{"formula": "Mo3 S8 W1", "case": "ultrathin sheet", "xc": "optB86b-vdW", "remark": "doubtful: it includes the strain energy of another functional's geometry", "enthalpy of mixing from the two-dimensional end members WS2 and MoS2 of the same structure type [meV per atom]": -1.628}